Task: estimate the r2SCAN+rVV10 result for monoclinic CuFSe [C2/m].
Answer: centroid of the Cu-projected phonon DOS 158 cm-1, centroid of the Se-projected phonon DOS 148 cm-1 and centroid of the F-projected phonon DOS 235 cm-1

Q: What does r2SCAN give for Ag2GeF6 [P21/c]?
A: The centroid of the Ag-projected phonon DOS is 76 cm-1, the centroid of the Ge-projected phonon DOS is 301 cm-1 and the centroid of the F-projected phonon DOS is 313 cm-1.